{"compound": "O_i near the a-ZrO2/a-SiO2 interface", "system": "depth of 0.6 Å in amorphous ZrO2 from interface 1, 2 O neighbor(s) in charge state +2, 2 Si and 1 Zr neighbor(s) in charge state -2", "method": "HSE06", "remark": "one site in one model; a metastable level; the defect moves or rebonds away from this site; this method missed its lab check; includes rebonding", "vertical charge transition level above the VBM of amorphous ZrO2 (charge +1 → 0) [eV]": 3.40, "relaxation energy after the vertical transition from charge +1 to 0 [eV]": 1.83, "configuration coordinate displacement ΔQ for the +1/0 transition [amu^½ Å]": 15.7}